DFT results

crystal, symmetry, system, functional, remark, result
Rh(CH₃)(PF₃)₂(ads) → Rh(PF₃)₂(ads) + CH₃(ads) on mixed-terminated (Al/Rh) RhAl(110), -, -, rev-vdW-DF2, -, "d(Rh–C) at the transition state for the bond being cleaved 2.76 Å; abs(ν_imag) at the TS, rigid slab 73 cm^-1; Bader charge on the adsorbate in the transition state (net) -1.12 e; ZPE correction to the forward barrier -0.06 eV"
interstitial N in a heterostructure of amorphous HfO₂ between TiN(111) electrodes carrying 5.2 extra O per square nanometre, -, "1.6 Å from the terminating plane of the electrode at interface 1, density per area 8.6×10¹³ cm⁻²", LAK, one site in one model; the defect moves or rebonds away from this site; includes a wider rearrangement of the stack; the oxide holds a little charge at the Fermi level; only its sign was checked against measurements, electron Schottky barrier shift (positive if the effective work function rises) -0.11 eV
Mg-Zr co-doped wurtzite AlN with 16.7% Mg and 16.7% Zr on the cation sites, -, "(0001) growth plane, +1% biaxial strain, disorder represented by a single quasi-random Al₃₂Mg₈Zr₈N₄₈ supercell", DFT-LDA, not checked against measurements, "ε11^S (static, ⊥ c) 9.95; static dielectric constant parallel to c at constant strain, ε∥^S 14.35"
OH-terminated amorphous SiO₂ (4.1 OH nm⁻²), -, "Sn atom (in a molecule with no bond to the surface; bonded to 4 N) of intact adsorbed Sn(NMe2)4, adsorbed at a surface density of 0.69 × 10¹⁴ per cm²", PBEsol ΔSCF on r²SCAN+rVV10 geometries, "not checked against measurements; one small patch, and a learned potential made the glass; the surface is metastable, as it has a lower form; at best metastable, as a reacted form is lower", core-level Sn 3d5/2 binding-energy shift (relative to Sn bonded to 4 N in gaseous Sn(NMe2)4) 0.87 eV
the reaction SiCl3CH3* → SiCl2CH3* + Cl* on Si-terminated tetragonal MoSi2(112), -, -, harmonic transition-state theory on r²SCAN+rVV10//rev-vdW-DF2, the same calculation in rev-vdW-DF2 missed its lab check on barriers, "log10 of the forward rate constant in s⁻¹ at 200 °C 2.4; log10 of the forward rate constant in s⁻¹ at 300 °C 4.1; log10 of the forward rate constant in s⁻¹ at 400 °C 5.3; log10 of the reverse rate coefficient in s⁻¹ per surface site at 300 °C, for unit coverages of the reacting species -7.7; log₁₀ of the surface reaction probability per collision from the gas phase at 300 °C -8.3"
reaction iPr-dad* → CH3CH(CH3)NCHCNCH(CH3)CH3* + H* on Co/Si-terminated CoSi(100), -, "iPr-dad: 1,4-diisopropyl-1,4-diazabutadiene", RPBE//rev-vdW-DF2, not checked against measurements, ΔrE for separately adsorbed species -0.13 eV
amorphous InGaZnO₄ with a low mass density of 4.75 g cm⁻³, -, "In atom (bonded to 4 O; to 5 O without the defect; 2.65 Å from the defect) at an O vacancy holding one H (charge +1; as H on metal; the missing O was bonded to 2 In, 1 Ga and 1 Zn; nearest metals Zn at 2.1 Å, Ga at 2.2 Å, In at 2.6 Å, In at 2.7 Å and Ga at 3.3 Å)", LAK on r²SCAN geometries, "such values missed their lab check, which had only other elements; a learned potential made the glass", C_Q(¹¹⁵In) 397 MHz
NiSi, Pnma, "free-standing [010] NW (diameter 0.6 nm), Ni₄Si₄ per period, 8 atoms in total", r2SCAN meta-GGA, this method missed its lab check on elements' work functions, Φ 4.58 eV
"splitting of a free, rearranged SnH₃F⁺ ion into neutral SnH₃ and a singly charged fluorine cation", -, -, ωB97M-V//ωB97X-D3(BJ), not checked against measurements, energy change on dissociation at 0 K 13.35 eV
hydroxylated α-Al₂O₃(0001) surface (15.3 bridging OH nm⁻²), -, "reaction O-H* + Mo(NtBu)2(NMe2)2 → O-Mo(NtBu)2(NMe2)* + HNMe2 (first ligand exchange), slab model with a 1.37 nm² lateral cell", transition-state theory on HSE06-D3(BJ)//r²SCAN+rVV10, r2SCAN+rVV10 missed its lab check on barriers, log10 of the rate constant in s⁻¹ from the adsorbed state at 100 °C 1.7; log10 of the rate constant in s⁻¹ from the adsorbed state at 200 °C 3.8; log10 of the rate constant in s⁻¹ from the adsorbed state at 300 °C 5.1; log10 of the rate constant in s⁻¹ from the adsorbed state at 400 °C 6.0
Ti(HBr)(NH)Br adsorbate on the N/Ti-terminated TiN(100) facet, -, -, rev-vdW-DF2, -, total net Bader charge summed over the adsorbate atoms -0.38 e; ΔΦ (after minus before adsorption) at one adsorbate per 1.07 nm² 0.48 eV; highest adsorbate normal-mode frequency (harmonic approximation) 3427 cm^-1
"supported Rh_4 cluster on NH₂- and NH-covered β-Si₃N₄(101̄0) (4.5 and 4.5 per nm², respectively)", -, "best structure from the search, no reaction with the substrate", DFT (PBEsol), the same calculation in r2SCAN+rVV10 missed its lab check; may include a change of the surface itself; an atom lies within the surface, per-atom energy with the bulk metal as zero 2.47 eV; Eb/n relative to isolated gas-phase atoms (positive = bound) 4.20 eV; dissociation energy into adsorbed 2-atom and 2-atom clusters 3.45 eV
vapor-phase conversion of MoBr₄ and SiH₂Cl₂ into MoBr₃Cl and SiH₂BrCl by exchange of ligands, -, -, ωB97M-V//ωB97X-D3(BJ), not checked against measurements, reaction enthalpy ΔHr (298 K) 11.6 kJ mol⁻¹; free enthalpy of reaction ΔrG at 100 °C and 1 bar 3.6 kJ mol⁻¹; free enthalpy of reaction ΔrG at 200 °C and 1 bar 1.2 kJ mol⁻¹; free enthalpy of reaction ΔrG at 300 °C and 1 bar -1.1 kJ mol⁻¹; free enthalpy of reaction ΔrG at 400 °C and 1 bar -3.5 kJ mol⁻¹
amorphous In-Ga-Zn-O (In:Ga:Zn = 3:1:1), -, "O atom (bonded to 1 In and 3 Zn; 3.16 Å from the defect) at interstitial H (charge -1; as a hydroxyl; nearest metals In at 2.5 Å, Zn at 2.7 Å, In at 2.7 Å, In at 2.8 Å and In at 3.1 Å)", LAK on r²SCAN geometries, "such values missed their lab check; a learned potential made the glass; it may ionize in a larger cell; metals trap two of the electrons, and in HSE06 such forms are almost never as stable as charge +1; includes a lasting rearrangement of the glass", NQCC C_Q for ¹⁷O -3.22 MHz
amorphous SiBCN network in which 8% of the atoms are hydrogen (simulation cell Si₂₈B₂₄N₅₄C₈H₁₀), -, "reaction B-N + H2O → B-OH + H-N of one molecule with one B-N bond, at one 1.46 Å bond selected for its low-energy transition state, attacked B coordinated to 2 N and 1 C, leaving N to 1 B and 2 Si at 109° and 114° to that bond", r²SCAN on r²SCAN+rVV10 geometries, the same calculation in r2SCAN+rVV10 missed its lab check on reaction energies; the glass is a bond-switching model; this glass's gap and easiest reactions may be those of defects; the attacked bond doesn't fully break, "net reaction energy E_rxn (reference: molecule in vacuum and empty glass matrix, negative values favorable) -0.75 eV"
"two-step (AB) thermal ALD of Mo on single-crystal Mo(321), A = MoCl₅, B = Si₂H₆", -, "doses: 10 Pa for 2 s then 100 Pa for 10 s, with 5 s purges", a mean-field microkinetic model on optB88-vdW//rev-vdW-DF2 (worse than guessing on published processes), "this model missed its lab check; every site acts as a step edge in the model; some by-products' volatility is assumed; near this end, a gap in growth may be false, as a full layer can jam in the model", "lowest deposition temperature within the ALD window, scanned from 50 to 400 °C 200 °C"
"Te-doped 4H-SiC (P6₃mc, 1.56% of Si sites substituted, 7.6×10²⁰ cm⁻³)", -, "charge-neutral periodic doping, hexagonal site bonded to 4 carbon atoms, cell fixed to the undoped r2SCAN lattice, dopant site symmetry 3m, no spin-orbit interaction", HSE06 on r²SCAN geometries, "not checked against measurements; another form is close in energy, and other methods may prefer it; one dopant per cell can't show mixed charge states", number of itinerant carriers in the host bands per dopant 0.00
pseudomorphic Cu on bare TiN(100), -, -, r²SCAN+rVV10, -, biaxial coherency strain relative to the film's own unstrained face-centered cubic (100) plane (positive in tension) 18.6 %; pseudomorphic biaxial strain against a bcc (100) layer at unchanged atomic volume (positive if stretched) 5.7 %
CHCHC(C)O* → CCHC(C)O* + H* on Ru(101̄5), -, -, harmonic transition-state theory on RPBE//rev-vdW-DF2, -, "log10 of the forward rate constant in s⁻¹ at 200 °C 11.1; log10 of the forward rate constant in s⁻¹ at 300 °C 11.5; log10 of the forward rate constant in s⁻¹ at 400 °C 11.8; log10 of the reverse rate coefficient in s⁻¹ per surface site at 300 °C, for unit coverages of the reacting species 7.1"
Rh, Fm-3m, "kink in the B step (close-packed, with a triangular microfacet) on the (111) surface, unreconstructed, from the vicinal (13 15 7) surface with kinks 9.3 Å apart and terraces 7.7 Å wide", DFT (PBEsol), -, "E_kink(unrelaxed) − E_kink(relaxed) 24 meV; number of missing neighbors within 3.20 Å per kink, in excess of those of the straight step 1"
"SiMe4 adsorbed on fluorinated monoclinic ZrO2(-111), with 18.0 F per nm²", -, "coverage 0.75 per nm², intact", rev-vdW-DF2//r²SCAN+rVV10, "not checked against measurements; the surface is metastable, as it has a lower form", ΔE_ads (negative means binding) -0.32 eV
the reaction CHCHCH* → C2H2* + CH* on Si-terminated IrSi(011) (axes b < a < c), -, -, optB88-vdW//rev-vdW-DF2, not checked against measurements, ΔrE for separately adsorbed species 1.24 eV
the gas-phase silylation Ti(N(CH3)2)2Cl2 + SiH4 → Ti(N(CH3)2)(SiH3)Cl2 + HN(CH3)2, -, -, ωB97X-D3(BJ), -, new Ti–Si bond length in the first product 2.51 Å; Mayer bond order between the newly bonded Ti and Si atoms in the first product 0.96; first product's Hirshfeld charge on titanium 0.37 e; interatomic distance R(H-N) of the newly created bond in the second product 1.01 Å; Mayer bond index for the H-N bond formed in the second product 0.98
"MeOH adsorbed on Si(100)-(2×1), with one H on each dimer atom", -, "intact molecule, surface coverage 0.85 nm^-2", HSE06-D3//r²SCAN+rVV10, not checked against measurements, ΔE_ads (negative means binding) -0.28 eV
Ti(CH3CH(CH3)O)3 adsorbed on Al-terminated γ-TiAl(110), -, -, r²SCAN+rVV10//rev-vdW-DF2, the same calculation in rev-vdW-DF2 missed its lab check; the slab's lower magnetic state isn't used, "formation energy relative to Ti(s), CH₄(g), H₂O(g) and H₂(g) 0.93 eV"
Al₃Ti, I4/mmm, "F_{Al}, Al site (2b) in the TiAl3-type structure", DFT (PBEsol), not checked against measurements, "relative formation energy of F (most stable site = 0) under extreme Al-rich conditions, at which a native defect forms at no energy cost 1.97 eV; relative formation energy of F (most stable site = 0) under extreme Ti-rich conditions, at which a native defect forms at no energy cost 0.27 eV; relative formation energy of F (most stable site = 0) at chemical potentials midway between the two limits 0.73 eV"
gas-phase ligand substitution of the iridium acetylacetonate complex Ir(acac)(CO)₂ with SiH₂I₂ yielding IrI(CO)₂ and SiH₂IOC(CH₃)(CHC(CH₃)(O)), -, acac: acetylacetonate, ωB97X-D3(BJ), -, new Ir–I bond length in the first product 2.52 Å; Mayer bond order between the newly bonded Ir and I atoms in the first product 1.04; first product's Hirshfeld charge on iridium 0.05 e; interatomic distance R(Si-O) of the newly created bond in the second product 1.72 Å; Mayer bond index for the Si-O bond formed in the second product 1.44; Hirshfeld (stockholder) charge on the second product's Si atom 0.33 e
SiH(CH₃)₂* → Si(CH₃)₂* + H* on Cu(111), -, -, harmonic transition-state theory on r²SCAN+rVV10//rev-vdW-DF2, the same calculation in rev-vdW-DF2 missed its lab check on barriers, "log10 of the forward rate constant in s⁻¹ at 200 °C 10.8; log10 of the forward rate constant in s⁻¹ at 300 °C 11.3; log10 of the forward rate constant in s⁻¹ at 400 °C 11.7; log10 of the reverse rate coefficient in s⁻¹ per surface site at 300 °C, for unit coverages of the reacting species 11.4"
WF6 adsorbed on bare α-MoO3(010), -, "coverage 0.77 per nm², intact", r²SCAN+rVV10, not checked against measurements, ΔE_ads (negative means binding) -0.40 eV
gas-phase ion-pair formation e⁻ + MgH(NEtMe) → Mg(NEtMe)⁺ (rearranged) + H⁻ + e⁻, -, -, ωB97M-V//ωB97X-D3(BJ), not checked against measurements, thermochemical threshold Eth(0 K) 8.87 eV
(N₂)_i in amorphous In–Ga–Zn–O (In:Ga:Zn = 4:1:1), -, "void-adjacent site where it sits as molecular N₂ in charge state 0, neither N bonded to a metal, EF at the CBM, relative to N₂ gas", DD-PBE0, a learned potential made the glass; not checked against measurements; without dispersion; one site in one model, E_f (q = 0) 1.81 eV
gas-phase ligand exchange via proton transfer NbF₅ + CH₃CH(CH₃)OH → Nb(CH₃CH(CH₃)O)F₄ + HF, -, -, ωB97M-V//ωB97X-D3(BJ), this method missed its lab check on activation energies; the saddle lies below the separated products, "enthalpy of activation at 298 K (singlet pathway, from separated reactants) -11.0 kJ mol⁻¹"